First-principles data

| formula | space group | system | functional | E_vac − E_VBM [eV] |
|---|---|---|---|---|
| CsKCd2Sb2 | P-3m1 | (11-20) surface, 7.2 Å film | PBEsol+D3(BJ) | 3.63 |